Simulation summary

Within r2SCAN, CuLi2Sn2 (I4_1/amd) is found to have a density of states at the Fermi level of 0.26 per eV per atom.
orthorhombic Co2P was studied in r2SCAN, where its density of states at the Fermi level equals 0.25 per eV per atom.
Si2SrZn2 (I4/mmm) was studied in r2SCAN, where its density of states at the Fermi level equals 0.16 per eV per atom.
FeIrPtTa (Pmmm) was studied in r2SCAN, where its density of states at the Fermi level equals 0.33 per eV per atom.
Within r2SCAN, EuYRh2B2N2 (P4mm) is found to have a density of states at the Fermi level of 0.56 per eV per atom.
Within r2SCAN, CuMgZnZr (F-43m) is found to have a density of states at the Fermi level of 0.39 per eV per atom.
Ge4Ru4Sr3 (I-43m) was studied in r2SCAN, where its density of states at the Fermi level equals 0.37 per eV per atom.
V5Mo4Co (P4/mmm) was studied in r2SCAN, where its density of states at the Fermi level equals 0.77 per eV per atom.
Within r2SCAN, MgHfPd2Ga2 (P-3m1) is found to have a density of states at the Fermi level of 0.47 per eV per atom.
BaMgIrZn2 (P4/mmm) was studied in r2SCAN, where its density of states at the Fermi level equals 0.53 per eV per atom.
YAg3Zn (P21/m) was studied in r2SCAN, where its density of states at the Fermi level equals 0.36 per eV per atom.
Within r2SCAN+U, CoLa3O7 (Cmcm) is found to have a density of states at the Fermi level of 0.20 per eV per atom.